Crystal & Symmetry & System & Functional & Result \\
\hline
wurtzite ZnO & P63mc & Cu on Zn's site next to F on O's site, charge +1, spin 1/2, about Cs symmetry, nucleus: Zn with 4 O at 1.96 to 2.01 Å, 3.15 Å from the atom with the most spin, mean of 2 alike & DD-PBE0 on HSE06 geometries & quadrupole coupling eQVzz/h of ⁶⁷Zn 7.67 MHz; net spin on the atom (in its Voronoi cell) 0.004 electrons \\
InGaZnO4 & P2/m & N on O's site next to Si on Ga's site, Ga and Zn ordered in rows, charge +1, spin 1/2, on the O site with 2 Ga and 2 Zn at a mean 2.03 Å, about C1 symmetry, nucleus: Zn with 3 O at 1.97 to 2.00 Å and 1 N at 2.04 Å, 2.04 Å from the atom with the most spin & HSE & quadrupole coupling eQVzz/h of ⁶⁷Zn -7.50 MHz; field-gradient asymmetry η 0.74; net spin on the atom (in its Voronoi cell) 0.002 electrons; net s spin on the atom (in its PAW sphere) -0.005 electrons; net p spin on the atom (in its PAW sphere) -0.005 electrons; net d spin on the atom (in its PAW sphere) 0.010 electrons \\